r2SCAN meta-GGA run on monoclinic PbCm₂Si₂S₈ [Cc] finished: net magnetic moment = 14 μB per formula unit, saturation magnetic polarisation Js = 0.53 T
r2SCAN+rVV10 run on monoclinic SrLaBr₅ [P2₁/m] finished: energy above hull (E_hull) = 82 meV atom⁻¹, atomisation energy per atom = 4.21 eV/atom, ρ = 4.39 g cm⁻³